DFT results

r²SCAN predicts that Ca4Bi6O13 [Amm2, orthorhombic] (remark: signs depend on the cell's orientation) has a d32 (SHG) of 4.17 pm/V, a d33 (SHG) of 1.71 pm/V and a d31 (SHG) of -0.86 pm/V.
r²SCAN predicts that ordered Mg0.4Cd0.2Zn0.4Te [I-4m2, tetragonal] (remark: signs depend on the cell's orientation) has a d31 (SHG) of -31.7 pm/V.
r²SCAN predicts that Al3AsSe3 [Cm, monoclinic] (remark: signs depend on the cell's orientation) has a d11 (SHG) of 17.9 pm/V, a d32 (SHG) of -11.1 pm/V, a d13 (SHG) of -8.65 pm/V, a d31 (SHG) of 7.45 pm/V, a d33 (SHG) of 2.56 pm/V and a d12 (SHG) of -2.17 pm/V.
r²SCAN predicts that LiBa4CuO4(CO3)2 [I-42m, tetragonal] (remark: signs depend on the cell's orientation) has a d14 (SHG) of 2.75 pm/V.
r²SCAN gives Zn2Mo3O8 [P63mc, hexagonal] (remark: signs depend on the cell's orientation) a d31 (SHG) of -11.3 pm/V and a d33 (SHG) of 2.44 pm/V.
r²SCAN predicts that BaIn(BF4)F2 [P1, triclinic] (remark: signs depend on the cell's orientation) has a d33 (SHG) of 3.99 pm/V, a d13 (SHG) of -0.78 pm/V, a d23 (SHG) of 0.44 pm/V, a d32 (SHG) of -0.35 pm/V, a d16 (SHG) of 0.15 pm/V and a d11 (SHG) of -0.14 pm/V.
r²SCAN gives NbSbO4 [Pna21, orthorhombic] (remark: signs depend on the cell's orientation) a d33 (SHG) of 6.75 pm/V, a d31 (SHG) of -5.33 pm/V and a d32 (SHG) of -0.03 pm/V.
r²SCAN gives MgIn2TiO6 [R3, rhombohedral] (remark: signs depend on the cell's orientation) a d11 (SHG) of 5.16 pm/V, a d22 (SHG) of 1.44 pm/V, a d31 (SHG) of 0.67 pm/V and a d33 (SHG) of -0.41 pm/V.
r²SCAN gives ordered CdTe0.25Se0.5S0.25 [I-42m, tetragonal] (remark: signs depend on the cell's orientation) a d14 (SHG) of -34.2 pm/V.
r²SCAN gives AlSiAsS [P3m1, trigonal] (remark: signs depend on the cell's orientation) a d33 (SHG) of -15.9 pm/V, a d22 (SHG) of 14.3 pm/V and a d31 (SHG) of 8.53 pm/V.
r²SCAN gives ordered Mg0.5Hg0.5SnP2 [I-4, tetragonal] (remark: signs depend on the cell's orientation) a d14 (SHG) of 108 pm/V and a d31 (SHG) of -0.76 pm/V.
r²SCAN predicts that Ca2InAlS5 [Cmc21, orthorhombic] (remark: signs depend on the cell's orientation) has a d31 (SHG) of -3.72 pm/V, a d33 (SHG) of -3.13 pm/V and a d32 (SHG) of 1.24 pm/V.
r²SCAN gives alpha-LiAlSiO4 [R3, rhombohedral] (remark: signs depend on the cell's orientation) a d22 (SHG) of 0.02 pm/V, a d33 (SHG) of -0.01 pm/V, a d31 (SHG) of 0.01 pm/V and a d11 (SHG) of 0.00 pm/V.
r²SCAN predicts that ferroelectric LiNbO3 (remark: signs depend on the cell's orientation) has a d33 (SHG) of -23.4 pm/V, a d31 (SHG) of -6.72 pm/V and a d22 (SHG) of -0.76 pm/V.
r²SCAN predicts that Bi2Cu2O2SeS [P4mm] (remark: signs depend on the cell's orientation) has a d33 (SHG) of -5.45 pm/V and a d31 (SHG) of 1.13 pm/V.
r²SCAN predicts that In3AsP2 [Cc, monoclinic] (remark: signs depend on the cell's orientation) has a d33 (SHG) of -121 pm/V, a d12 (SHG) of -84.9 pm/V, a d11 (SHG) of 84.8 pm/V, a d32 (SHG) of 60.6 pm/V, a d31 (SHG) of 60.5 pm/V and a d13 (SHG) of -0.30 pm/V.